With PBEsol, we obtain for TiTaAl2 (space group No. 139) a ΔH_f of -0.33 eV atom⁻¹.

With PBEsol, we obtain for PtPd2Ni5Si8 (space group No. 6) (-1.5% isotropic strain within the (100) plane) a maximum first-shell Pt–neighbour separation r_max of 2.792 angstrom and an out-of-plane strain normal to (100) of 1.398 %.

Calculations on FeCoB (space group No. 46) with PBEsol yield a net magnetic moment μ of 0.96 μB/atom.

With PBEsol, we obtain for GeSi5N8 (space group No. 6) a ΔH_f of -1.15 eV atom⁻¹.